Calculated properties

## hexagonal lanthanum(III) oxide, Al atom occupying a La lattice site adjacent to an O monovacancy, charge +1, spin 1/2, on the O site with 6 La at a mean 2.73 Å, about Cs symmetry, nucleus: La with 7 O at 2.35 to 2.77 Å, 3.82 Å from the atom with the most spin, mean of 2 alike
PBEsol on HSE06 geometries results
remark: the isotropic part lacks core polarization
isotropic ¹³⁹La hyperfine coupling a: 18.5 MHz
axial ¹³⁹La hyperfine coupling b (A∥ = a + 2b): 0.17 MHz